Computed values

Na5NpSe6 (C2/m) by r²SCAN+rVV10 → magnetic moment per atom 0.00 μB/atom
Zr2BS (R-3m) by r2SCAN → shortest Zr–B bond length 2.41 Å, shortest Zr–S bond length 2.69 Å